Computed values

We ran LAK on r2SCAN geometries on In2O3 (cubic, Ia-3) with a substitutional Br content of 9.5×10²⁰/cm³ (2.08% of O lattice sites) (neutral dopants on a regular lattice, r2SCAN cell of the dopant-free crystal, SOC off) (remark: not checked against measurements) and found that its theoretical mean in-gap impurity-band position ⟨E_IB⟩ − E_VBM is 0.10 eV, its theoretical bottom of the impurity band in the band gap, measured from the valence band maximum is 0.06 eV, its theoretical upper edge of the in-gap impurity band relative to the VBM is 0.12 eV, its occupancy of the in-gap impurity band is 100 %, its degree of localisation on Br of the impurity band in the gap is 9 % and its percentage of the dopant-induced band in the gap residing on the atoms next to bromine is 2 %.